{"formula": "cleavage by aqueous OH⁻ of the P–O bond in the PSG cluster model PO(OH)₂-OPO(OH)₂", "case": "3 extra explicit H2O, [etchant] = 1 M, dissociative mechanism", "xc": "r²SCAN-D4/SMD//B3LYP-D4", "remark": "this method missed its lab check", "Gibbs free energy of the reactant complex relative to the separated reactants at 25 °C [kJ/mol]": -129.0, "G(intermediate) − G(separated reactants) at 25 °C (bond cleaved, no new bond in its place) [kJ/mol]": -18.8, "ΔG of the product complex vs. separated reactants (25 °C) [kJ/mol]": -152.4}